Simulation summary

Task: estimate the HSE06 on r2SCAN geometries result for an O atom (bonded to 1 Ga and 2 Zn; 2.49 Å from the defect) at an O vacancy holding one H (charge +1; as H on metal; the missing O was bonded to 2 Ga and 2 Zn; nearest metals Zn at 1.7 Å, Ga at 1.7 Å, Ga at 2.3 Å, Zn at 2.6 Å and Zn at 3.6 Å) in InGaZnO$_4$ in the amorphous state (remark: such values missed their lab check; a learned potential made the glass).
Answer: quadrupole coupling C_Q of ¹⁷O 4.39 MHz